First-principles data

compound; symmetry; system; theory; remark; result
TiN(111), with a full layer of O in the places of the next N, and H on one O in three; -; "N atom (in C6H19N2Si, which has no bond to the surface; bonded to H, 2 C and Si; donating an H bond to O) of reacted SiMe2(NMe2)2 (turned into C6H19N2Si (with H from the slab, with no bond to the surface)), coverage 1.08 per nm²"; r²SCAN on r²SCAN+rVV10 geometries; "an idealized termination; other products may be lower; the hole is probably overscreened in this small cell; a charge-transfer final state, so the main line may lie higher"; "Q_Bader of N (final state, incl. core-hole charge) -1.31 e; number of electrons gained by the adsorbate on core-hole formation from Bader analysis, which overestimates the charge transfer 0.53"
thermal ALD of Mo3Si on Si-terminated Mo3Si(110) from MoCl5, then SiHCl3, then H2; -; doses: 10 Pa for 2 s then 100 Pa for 10 s then 100 Pa for 10 s, with 5 s purges; a mean-field microkinetic model on rev-vdW-DF2 (worse than guessing on published processes); "this model missed its lab check; some by-products' volatility is assumed; etching; that may be false, as this functional puts deposition too far uphill; the amount may depend on the film's assumed reach"; "net Mo gain per ALD cycle at a substrate temperature of 400 °C -8.6 atoms/nm²; net Si gain per ALD cycle at a substrate temperature of 400 °C -3.0 atoms/nm²"
the gas-phase dissociative ionization e⁻ + ZrHF2 → ZrF2 + H⁺ + 2 e⁻; -; -; B2GP-PLYP-D3(BJ)//ωB97X-D3(BJ); "not checked against measurements; a ground state's spin is unsure"; 0 K thermochemical threshold energy 16.74 eV
amorphous HfO₂ surface bearing 6.7 OH groups per nm²; -; full inhibitor layer of pyridine (bound by pyridine → pyridine*), 1.19 nm² periodic slab, molecular surface concentration 1.7 nm⁻²; transition-state theory on optB88-vdW//r²SCAN+rVV10; "r2SCAN+rVV10 missed its lab check on layers' densities and losses; one more molecule would fit; one patch of a glass that a learned potential made; this layer may not form"; "log10 of the first-order rate constant for molecular desorption in s⁻¹ at 150 °C 7.7; log10 of the first-order rate constant for molecular desorption in s⁻¹ at 250 °C 9.5; log10 of the first-order rate constant for molecular desorption in s⁻¹ at 350 °C 10.7; log10 of the first-order rate constant for molecular desorption in s⁻¹ at 450 °C 11.5"
the reaction cyclo[CH2CH2CHCHCH]* → CpH* + H* on Si-terminated HfSi(210) (axes b < c < a); -; -; harmonic transition-state theory on RPBE//rev-vdW-DF2; -; "log10 of the forward rate constant in s⁻¹ at 200 °C 6.9; log10 of the forward rate constant in s⁻¹ at 300 °C 8.0; log10 of the forward rate constant in s⁻¹ at 400 °C 8.8; 300 °C reverse rate constant per site at unit coverages, log10(k/s⁻¹) 9.6"
Al₂₂Mo₅; Fdd2, #43; -; rev-vdW-DF2; -; heat of formation at 298 K from harmonic phonons -0.243 eV/atom
CH₂C(ads) on IrAl(110) with Al/Ir termination; -; -; rev-vdW-DF2; -; "net charge of the adsorbed species by Bader analysis -0.71 e; work function change upon adsorption at one adsorbate per 1.02 nm² -0.29 eV; upper end of the adsorbate's harmonic vibrational spectrum 3074 1/cm"
β-Si₃N₄ (0001) surface without adsorbates; -; "C atom (bonded to H and 2 C, and to Si of the surface; one of 2 alike) of intact adsorbed pyridine, adsorbed at an areal density of 0.67/nm²"; PBEsol ΔSCF on r²SCAN+rVV10 geometries; "its lab check passed, but had no case like this; the surface is metastable, as it has a lower form"; carbon 1s ionisation energy referred to the adsorbate-free surface's vacuum level after calibration against a single measured line 289.74 eV
monolayer MoSe2; -; etch step Cl2(g) → Cl (held as an anion, near the surface but with no covalent bond to it) + Cl (on 1 Se) (Cl2 breaking its Cl-Cl bond), periodic surface cell, 1.51 nm² in area; r²SCAN+rVV10; -; "ZPE correction to the activation energy from the adsorbed state -0.01 eV; ZPE(TS) − ZPE(separated reactants) 0.00 eV; zero-point correction to the adsorption energy before reaction 0.01 eV; zero-point energy correction to the reaction energy, from separated reactants to product 0.00 eV"
K substituting for Ru in amorphous Ru₅₀Ta₅₀; -; unweighted average over sites; r2SCAN; a learned potential made the glass; "K Bader charge 0.46 e; volume enclosed by the zero-flux surfaces around K 12.9 Å3; local moment on the K atom 0.0 Bohr magnetons; nearest-neighbour distance from K 2.65 Å"
SiCl3I adsorbed on Si-terminated hexagonal MoSi2(10-11); -; -; optB88-vdW//rev-vdW-DF2; the same calculation in rev-vdW-DF2 missed its lab check on binding energies; "ΔG_ads (harmonic approximation, 200 °C, 10 Pa) 0.63 eV; ΔG_ads (harmonic approximation, 300 °C, 10 Pa) 0.88 eV; ΔG_ads (harmonic approximation, 400 °C, 10 Pa) 1.13 eV"
clean RuAl(110) slab; -; "C atom (bonded to 3 H and C; one of 2 alike) of intact adsorbed HNEt2, adsorbed at an areal density of 1.00/nm²"; r²SCAN+rVV10; -; "shortest C-H bond distance 1.09 Å; longest C–H bond length 1.11 Å; C-C bond distance 1.51 Å; perpendicular height above the outermost heavy atom of the adsorbate-free substrate 3.0 Å"